First-principles data

HSE06 run on Nb2Sn (space group I4/mmm), neutral Va_Nb, 27-atom supercell finished: N(E) within ~0.4 eV of E_F = 0.409 states/eV per atom
optB88-vdW run on MgZr2Al (space group P4/mmm), neutral Zr vacancy, 36-atom cell finished: N(E) within ~0.4 eV of E_F = 0.789 states/eV per atom
HSE06 run on Ti3C2N (space group C2/m), Mo_Ti (site 2 of 2), substitution level 1/15 finished: N(E) within ~0.4 eV of E_F = 0.223 states/eV per atom
HISS run on NiSiP2 (space group P-4m2) finished: N(E) within ~0.4 eV of E_F = 0.248 states/eV per atom